Calculated properties

compound & system & method & remark & dissociation energy at 0 K [eV] \\
\hline
reaction HfCl(OH)$_{2}$⁺(g) → Hf(OH)$_{2}$⁺(g) + Cl(g) & - & ωB97M-V//ωB97X-D3(BJ) & not checked against measurements & 4.83 \\
the gas-phase dissociation CNMe⁻ (in loosely held pieces) → CH2NC⁻ + H & parent molecule: methyl isocyanide & ωB97M-V//ωB97X-D3(BJ) & not checked against measurements; the ion is at best metastable; a dipole-bound anion wouldn't show in this basis & 2.74 \\
the gas-phase dissociation Zr(SiMe3)Cl3⁺ → ZrCl3 + SiMe3⁺ & - & ωB97M-V//ωB97X-D3(BJ) & not checked against measurements & 0.58 \\
the gas-phase dissociation AlH(OH2)⁺ → AlH⁺ + H2O & - & ωB97M-V//ωB97X-D3(BJ) & not checked against measurements & 1.69 \\
VO$_{2}$Br⁻(g) → VO$_{2}$(g) + Br⁻(g) & - & ωB97M-V//ωB97X-D3(BJ) & not checked against measurements; unsure, as CCSD(T) disagrees & 3.40 \\
gas-phase dissociation SiF3(OPh)⁺ → SiF2(OPh) + F⁺ & - & ωB97M-V//ωB97X-D3(BJ) & not checked against measurements & 15.74 \\
gas-phase dissociation SnH3(OSiMe3)⁻ → SnH2(OSiMe3) + H⁻ & - & ωB97M-V//ωB97X-D3(BJ) & not checked against measurements & 2.52 \\
gas-phase dissociation Hf(NMe2)2(OH)2⁺ → Hf(NMe2)2(OH)⁺ + OH & - & ωB97M-V//ωB97X-D3(BJ) & not checked against measurements & 4.18 \\